Computed values

Crystal; Space group; Case; Functional; Result
Nb₃Rh; #223; -; r²SCAN; "electronic DOS in a window of about ±0.4 eV centered on the Fermi energy 0.820 states/eV per atom; polycrystalline shear modulus in the Voigt-Reuss-Hill approximation 93.67 GPa; E_VRH 245.3 GPa; stiffness matrix element C11 400.6 GPa; stiffness matrix element C12 121.5 GPa; stiffness matrix element C44 71.35 GPa"
AlGa₃N₂AsSb; #25; -; PBEsol; "electronic DOS in a window of about ±0.4 eV centered on the Fermi energy 0.219 states/eV per atom; maximum zone-centre phonon frequency ω_max of the modelled cell 482.0 1/cm"
NiSbAs; P21/c; -; EV93; electronic DOS in a window of about ±0.4 eV centered on the Fermi energy 0.398 states/eV per atom
ordered TiS₀.₂₅Te₁.₇₅; #156; lattice fixed to that of Mo₄STe₇; rVV10; electronic DOS in a window of about ±0.4 eV centered on the Fermi energy 0.822 states/eV per atom
CaZrBi₂; #12; -; HSE06; electronic DOS in a window of about ±0.4 eV centered on the Fermi energy 0.207 states/eV per atom
VB₄; #12; -; GAM; electronic DOS in a window of about ±0.4 eV centered on the Fermi energy 0.269 states/eV per atom
Sn₂TiSe₆; #12; -; rVV10; "electronic DOS in a window of about ±0.4 eV centered on the Fermi energy 0.421 states/eV per atom; polycrystalline shear modulus in the Voigt-Reuss-Hill approximation 12.54 GPa; E_VRH 33.52 GPa; maximum zone-centre phonon frequency ω_max of the modelled cell 239.8 1/cm; Hill-averaged Poisson ratio 0.336"
Zr₂NiAl₈; #123; -; optPBE-vdW; electronic DOS in a window of about ±0.4 eV centered on the Fermi energy 0.394 states/eV per atom